formula  symmetry  case  expt.  method  remark  work function [eV]
RhSn  P2<sub>1</sub>3  (001) face, 10.2 Å slab  -  DFT (LDA)  -  4.7
ScNbGa<sub>2</sub>  P4/mmm  (110) face, 4.1 Å slab  -  DFT-PBEsol  -  3.7
PtNiGeSi  Pmc2<sub>1</sub>  (010) face, 11.8 Å slab  -  DFT (LDA)  -  4.8
IrCo<sub>2</sub>Ni  -  thin film exposing the (100) face, approximately 10 Å in thickness, {100}-oriented with respect to the parent tetragonal axes  -  DFT-PBE  -  4.7
L11 PtCu  -  (10-10) face, 5.5 Å slab  -  DFT-PBE  -  5.1
BaSb<sub>2</sub>  C2/m  (010) face, 10.3 Å slab  -  DFT-PBEsol  -  3.4
MoAsBr  R3m  sheet, 4 layers  -  rev-vdW-DF2  doubtful  6.0
CuTe  -  Cl-for-Te substitution in a sheet, 25% Cl doping  -  rSCAN  doubtful  5.2
FeB-type TiSi  Pnma  (100) surface, 13.1 Å film  -  revPBE  -  2.8
MnCu<sub>2</sub>  P-3m1  (0001) face, 18.7 Å slab  -  DFT-PBE  doubtful  5.0
TaVC<sub>2</sub>  P4/mmm  (110) face, 4.3 Å slab  -  DFT-PBEsol  -  3.6
HfTaN<sub>2</sub>  P-6m2  (11-20) face, 9.0 Å slab  -  DFT-PBE  -  4.1
face-centered cubic Pd  -  (001) face, 11.6 Å slab  Pd (Fm-3m): work function 5 eV (polycrystal, outgassed and annealed at high temperature in high vacuum)  BLYP  -  4.9
α-WP<sub>2</sub>  -  (100) face, 11.2 Å slab  -  DFT-PBE  -  4.7
MoAlB MAB phase  -  (001) face, 10.8 Å slab  -  DFT-PBE  -  4.3
FeB  Pnma  (001) face, 4.0 Å slab  FeB (Pnma): work function 3.6 eV  DFT-PBEsol  -  4.9